In2Ga3P5 (space group I-4m2), (100) surface, 4.0 Å film
functional: HSEsol+SOC
remark: doubtful: it includes the strain energy of another functional's geometry
surface formation energy: 0.67 J/m^2

ScTi2PtN (space group I4/mcm), (100) surface, 5.7 Å film
functional: PET-OMAD-S (machine-learned potential)
surface formation energy: 1.88 J/m^2

manganese zinc fluoride MnZnF4 (space group P21/c, monoclinic), (010) face, 7.2 Å film
functional: MACE-MPA-0 (machine-learned potential)
remark: not the ground state
surface formation energy: 0.46 J/m^2

Sr8RhAu2 (space group C2/m), (010) surface, 9.6 Å film
functional: PET-MAD-S 1.6 (machine-learned potential)
surface formation energy: 0.43 J/m^2

Nb-Co-Zn compound Nb2Co3Zn2 (space group R-3m, rhombohedral), (0001) face, 12.6 Å film
functional: BLYP
remark: doubtful: it includes the strain energy of another functional's geometry
surface formation energy: 0.85 J/m^2

Sr-Zn compound SrZn2 (space group P63/mmc, hexagonal), (10-10) face, 10.0 Å film
functional: SevenNet-0 (machine-learned potential)
surface formation energy: 0.32 J/m^2

As5BGa2In2 (space group R3m, rhombohedral), (11-20) face, 4.0 Å film
functional: DFT-r2SCAN
surface formation energy: 0.35 J/m^2

BiLa2N (space group P4/nmm, tetragonal), (100) face, 4.8 Å film
functional: PET-OMat-S (machine-learned potential)
surface formation energy: 0.57 J/m^2

V-W compound V4W5 (space group I4/mmm, tetragonal), (100) face, 9.2 Å film
functional: PET-OMat-S (machine-learned potential)
surface formation energy: 3.19 J/m^2

Nb2WMo6 (space group C2/m), (100) surface, 12.1 Å film
functional: DFT-HSE06
remark: doubtful: it includes the strain energy of another functional's geometry
surface formation energy: 3.36 J/m^2

GeN2SiV4 (space group P-6m2, hexagonal), (11-20) face, 5.9 Å film
functional: PET-OMat-S (machine-learned potential)
surface formation energy: 1.92 J/m^2

calcium zirconium phosphide CaZrP2 (space group R3m, rhombohedral), (11-20) face, 3.8 Å film
functional: r²SCAN+SOC
remark: doubtful: it includes the strain energy of another functional's geometry
surface formation energy: 0.94 J/m^2

cesium calcium bromide CsCaBr3 (space group Cmcm, orthorhombic), (100) face, 8.6 Å film
functional: PET-MAD-S 1.6+D3(BJ) (machine-learned potential)
surface formation energy: 0.42 J/m^2

Ir-Rh compound Ir5Rh4 (space group I4/mmm, tetragonal), (100) face, 4.0 Å film
functional: DFT-PBEsol
surface formation energy: 2.99 J/m^2

Fe3Ge2 (space group R-3m), (10-11) surface, 12.5 Å film
functional: DFT-r2SCAN
remark: doubtful
surface formation energy: 1.42 J/m^2

Ni-Fe compound Ni3Fe (space group P4/mmm, tetragonal), (110) face, 5.2 Å film
functional: HSE12s
remark: doubtful: it includes the strain energy of another functional's geometry
surface formation energy: 0.82 J/m^2

Pd-Ag compound Pd5Ag (space group P4/mmm, tetragonal), (110) face, 11.7 Å film
functional: HISS
remark: doubtful: it includes the strain energy of another functional's geometry
surface formation energy: 1.31 J/m^2

Pd4Te (space group P-421c), (101) surface, 7.9 Å film
functional: r²SCAN+SOC
remark: doubtful: it includes the strain energy of another functional's geometry
surface formation energy: 1.12 J/m^2

ilmenite-type Cl3MnNa, (10-11) face, 21.6 Å film
functional: DFT-PBEsol
surface formation energy: 0.25 J/m^2

Zr-Ti-Zn compound Zr5TiZn6 (space group Cmmm, orthorhombic), (010) face, 20.7 Å film
functional: BEEF-vdW
remark: doubtful: it includes the strain energy of another functional's geometry
surface formation energy: 1.75 J/m^2

ytterbium silicide Yb5Si3 (space group P63/mcm, hexagonal), (10-11) face, 9.5 Å film
functional: PET-OMat-S (machine-learned potential)
surface formation energy: 1.27 J/m^2

yttrium scandium chromium oxide YScCr2O8 (space group I-4m2, tetragonal), (100) face, 10.4 Å film
functional: PET-OMat-S (machine-learned potential)
surface formation energy: 0.38 J/m^2

lead selenide PbSe (space group P63/mmc, hexagonal), (11-20) face, 4.2 Å film
functional: sX-LDA
remark: doubtful: it includes the strain energy of another functional's geometry
surface formation energy: 0.32 J/m^2

hafnium platinum nickel silicide Hf2PtNiSi2 (space group R3m, rhombohedral), (11-20) face, 10.4 Å film
functional: PET-OMat-S+D3(BJ) (machine-learned potential)
surface formation energy: 2.52 J/m^2